With r²SCAN+rVV10, we obtain for the etch step (*Si)2(*SiF)Si• + Cl2(g) → (*Si)2(*SiF)SiCl + Cl(g) (the dangling bond taking Cl from Cl2) on Si(100)-(2×1), with one F on each dimer atom (1.18 nm² cell) (remark: not checked against measurements; other bonds change too; the path was followed in a higher electronic state) a desorption energy of the product molecule of 1.90 eV.

Calculations on ZnEt2 adsorbed on bare Si0.5Ge0.5(100), with buckled dimers (p(2×2)) (non-dissociative adsorption, θ = 0.82 nm⁻²) with r²SCAN+rVV10 (remark: one random arrangement of the alloy; at best metastable, as a reacted form is lower in r2SCAN+rVV10) yield an adsorbate net charge from Bader analysis of -0.10 e and a vacuum-level change caused by the adsorbate of -0.10 eV.